DFT results

amorphous InGaZnO4, Zn atom (bonded to 5 O; 3.75 Å from the defect) at interstitial H (charge -1; as a hydroxyl; nearest metals Zn at 2.3 Å, Zn at 2.5 Å, Ga at 2.6 Å, Zn at 2.6 Å and Ga at 2.7 Å) by DFT (r2SCAN) (remark: such values missed their lab check; a learned potential made the glass; metals trap two of the electrons, and in HSE06 such forms are almost never as stable as charge +1) -> quadrupole coupling C_Q of ⁶⁷Zn -14.9 MHz, field-gradient asymmetry η 0.62